compound & symmetry & theory & ⟨ε2^inter⟩ (λ = 800–2500 nm) & average 700–1350 nm optical absorption per particle volume for a small spherical nanoparticle in water [μm² per μm³] & average 400–700 nm optical absorption per particle volume for a small spherical nanoparticle in water [μm² per μm³] \\
\hline
Ti5Ge2Sb2 & No. 64 & DFT-r2SCAN & 35.9 & 6.5 & 13.8 \\
Fe4Pt5 & No. 139 & DFT-r2SCAN & 37.3 & 3.9 & 11.1 \\
Y2AgAl3 & Cm & DFT-r2SCAN & 34.4 & 5.7 & 16.0 \\
Ni3Pt2B2 & C2/m & DFT-r2SCAN & 47.5 & 4.5 & 19.0 \\
Hf4NiBi2 & No. 140 & DFT-r2SCAN & 35.2 & 4.6 & 14.6 \\
HfTa3Si2 & Fmm2 & DFT-r2SCAN & 28.5 & 5.5 & 11.7 \\
YCo2Si2 & No. 139 & r2SCAN+rVV10 & 30.9 & 7.1 & 17.9 \\
Y3Ni4B4C3 & I4/mmm & DFT-r2SCAN & 19.4 & 6.72 & 16.9 \\
half-Heusler NiZnSb & - & DFT-r2SCAN & 6.2 & 11.2 & 11.7 \\
Cu3Cr4Se8 & No. 44 & DFT-r2SCAN & 7.8 & 4.08 & 12.7 \\
Zr5Al3C & P63/mcm & DFT-r2SCAN & 31.0 & 5.0 & 16.6 \\
Zr2Nb2C3 & No. 166 & r2SCAN+rVV10 & 31.9 & 5.9 & 13.7 \\
Ni5Zn2Sb & No. 65 & DFT-r2SCAN & 50.6 & 4.7 & 22.2 \\
CuNb2Te4 & Pm & r2SCAN+rVV10 & 17.0 & 6.7 & 9.9 \\
Ba3O & No. 148 & DFT-r2SCAN & 15.6 & 17.1 & 32.9 \\
Sc4Ni4Ge7 & I4/mmm & DFT-r2SCAN & 37.3 & 5.6 & 14.5 \\
Hf5Sn2 & No. 63 & DFT-r2SCAN & 32.8 & 5.6 & 15.8 \\
TmIr3B2 & No. 191 & DFT-r2SCAN & 31.2 & 4.8 & 14.7 \\
Pr4SnTe3 & No. 139 & DFT-r2SCAN & 6.6 & 13.1 & 17.9 \\
LaMg4Zn2 & No. 65 & DFT-r2SCAN & 39.7 & 4.5 & 15.9 \\
Fe5Si & No. 164 & DFT-r2SCAN & 34.6 & 4.9 & 16.6 \\
D03 TaW3 & - & DFT-r2SCAN & 32.6 & 4.4 & 12.0 \\
Ba2Cu3Sn5 & No. 72 & DFT-r2SCAN & 29.7 & 6.5 & 16.4 \\
CaLaNi2 & No. 38 & DFT-r2SCAN & 31.9 & 5.8 & 16.4 \\
Zr3O & P6322 & DFT-r2SCAN & 32.8 & 4.9 & 13.5 \\
HfSb & No. 63 & DFT-r2SCAN & 24.4 & 4.2 & 11.8 \\
Co3Ni7 & No. 12 & DFT-r2SCAN & 40.5 & 3.6 & 12.0 \\
La2CCl & No. 166 & DFT-r2SCAN & 4.6 & 15.1 & 11.5 \\
Ga3Se & R-3m & r2SCAN+rVV10 & 40.3 & 3.3 & 9.6 \\
Ca2InN & Cmcm & r2SCAN+rVV10 & 19.5 & 5.5 & 22.5 \\
Ti3C2Sb & No. 194 & DFT-r2SCAN & 36.9 & 5.4 & 15.8 \\
W2N (ditungsten nitride) & No. 194 & DFT-r2SCAN & 14.0 & 6.6 & 11.3 \\